We ran r2SCAN on a (0 1 1) slab of manganese sulfide in Ibam, orthorhombic and found that its γ_surf is 0.38 J m⁻².